{"formula": "bare (111) face of copper", "case": "reaction C5H9O2* → C5H9O* + O* at a full inhibitor layer of pivalic acid (bound by tBuCOOH → C5H9O2* + ½ H2; 3.4 per nm²), lateral cell area: 1.48 nm²", "xc": "r2SCAN+rVV10", "partial charge of the reacting Cu atom at the transition state from Bader analysis [e]": 0.27, "partial charge of the reacting C atom at the transition state from Bader analysis [e]": 0.89, "partial charge of the reacting O atom at the transition state from Bader analysis [e]": -0.98}
{"formula": "NH2/OH/NH-terminated amorphous Si2N2O (1.7, 3.4 and 3.4 groups/nm², respectively)", "case": "reaction O-H* + MoCl5 → O-MoCl4* + HCl, cell footprint 1.18 nm², gas pressure set to 10 Pa", "xc": "transition-state theory on HSE06-D3(BJ)//r2SCAN+rVV10", "remark": "r2SCAN+rVV10 missed its lab check on sticking probabilities; its edge-sharing tetrahedra may be unusually reactive; one patch of a glass that a learned potential made; the products lie above the transition state; the saddle may be that of another motion; the slab has a lower form", "log10 of the rate constant of the reverse reaction in s⁻¹ at 250 °C": 9.8, "log10 of the probability of reaction per gas-surface collision at 250 °C": 0.0}